Computed values

PBEsol (partly with r2SCAN force constants) + T-matrix and Boltzmann transport gives In on Zr's site in monoclinic ZrO2 (P21/c) (charge -1, no free-carrier scattering, 1e20 defects/cm³, axes a < b < c) (remark: the same calculation in r2SCAN missed its lab check on dopants that give free carriers; the defect's scattering is probably a little low; the host's anharmonic force constants fit less well than usual) a lattice thermal conductivity at 300 K (along a) of 9.76 W/(m K), a lattice thermal conductivity at 300 K (along b) of 11.6 W/(m K) and a lattice thermal conductivity at 300 K (perpendicular to a and b) of 8.75 W/(m K).